LuSbBr3 (P-3)
functional: HSE
calculated Eg (direct): 1.62 eV

Ir2CaSi2(001) surface (I4/mmm)
functional: r²SCAN
surface formation energy: 1.35 J/m^2

Ru2ScCa2 (I4/mmm)
functional: r²SCAN
remark: the magnetic order is undecided
largest local moment: 0.33 Bohr magnetons
magnetic polarization J: 0.00 T
spin polarization ratio at the Fermi energy (absolute value): 0.00 %
energy of the lowest non-ferromagnetic order relative to the ferromagnetic state: -1 meV per magnetic atom

Al2BaC2 (Amm2)
functional: r²SCAN
cell volume per atom: 16.3 Å³ per atom

Sb2TeSe2 (R-3m)
functional: r2SCAN+rVV10
lowest antisite pair formation energy: 1.26 eV

AuNa3O3 (P42/mnm)
functional: HSE
calculated Eg (direct): 3.72 eV
calculated SOC-corrected band gap: 3.64 eV

Sc7ZrV7O28(CO4) (Fmm2), (100) surface
functional: r²SCAN
surface formation energy: 2.17 J/m^2

KGdC2O6 (C2/c)
functional: r²SCAN
ΔHf: -2.29 eV/atom

TaRuO5 (P21/c)
functional: r²SCAN
modulus of rigidity (G): 86 GPa
modulus of elasticity in tension: 217 GPa

Nd8O9Se3 (P21/m), (22-1) surface
functional: r²SCAN
surface formation energy: 0.69 J/m^2

Sr3Cu2F12 (Ia-3d)
functional: HSE
calculated Eg (direct): 4.21 eV

Sr39LaCu15CdO64 (C2)
functional: r²SCAN
cell volume per atom: 14.3 Å³ per atom